Simulation summary

| Compound | Space group | Functional | Result |
|---|---|---|---|
| Ba3YRhO6 | R-3c | r2SCAN | mean Bader charge (Ba) 1.53 e; mean Bader charge (Y) 2.11 e; mean Bader charge (Rh) 1.19 e; mean Bader charge (O) -1.31 e |
| tetragonal Ni<sub>2</sub>Ag<sub>3</sub>F<sub>7</sub> | I4/mmm | r2SCAN+U | mean Bader charge (Ag) 0.81 e; mean Bader charge (Ni) 1.49 e; mean Bader charge (F) -0.77 e |
| cubic Ni<sub>6</sub>Sc<sub>12</sub>Te | Im-3 | r2SCAN | mean Bader charge (Sc) 1.23 e; mean Bader charge (Ni) -2.02 e; mean Bader charge (Te) -1.81 e |
| Ac2BiHO | I-4m2 | r2SCAN | mean Bader charge (Ac) 1.93 e; mean Bader charge (Bi) -1.67 e; mean Bader charge (O) -1.47 e; mean Bader charge (H) -0.72 e |
| triclinic Ta<sub>2</sub>InBiO<sub>8</sub> | P-1 | r2SCAN | mean Bader charge (Bi) 2.06 e; mean Bader charge (In) 2.03 e; mean Bader charge (Ta) 3.03 e; mean Bader charge (O) -1.27 e |
| monoclinic Ti<sub>2</sub>SbS<sub>6</sub> | C2/m | r2SCAN+rVV10 | mean Bader charge (Ti) 1.85 e; mean Bader charge (Sb) 1.59 e; mean Bader charge (S) -0.88 e |
| monoclinic Cd<sub>2</sub>Rb<sub>2</sub>TeO<sub>6</sub> | C2/m | r2SCAN | mean Bader charge (Rb) 0.86 e; mean Bader charge (Cd) 1.29 e; mean Bader charge (Te) 3.32 e; mean Bader charge (O) -1.27 e |
| cubic Os<sub>4</sub>Pr<sub>3</sub>Ge<sub>13</sub> | Pm-3n | r2SCAN | mean Bader charge (Pr) 1.61 e; mean Bader charge (Os) -0.93 e; mean Bader charge (Ge) -0.08 e |